Calculated properties

At the LDA level, rock salt yttrium(III) nitride (remark: without LO-TO splitting) shows a highest phonon wavenumber at q = 0 (without LO–TO splitting) of 197 1/cm.

According to PET-OMAD-S (machine-learned potential), In₂Ga₄AlP₇ in R3m, #160 has a Hill shear modulus of 37.39 GPa, a Hill-averaged Young's modulus of 95.88 GPa, an elastic tensor component C11 of 129.2 GPa, an elastic tensor component C12 of 47.85 GPa, an elastic tensor component C13 of 40.23 GPa and an elastic tensor component C33 of 145.8 GPa.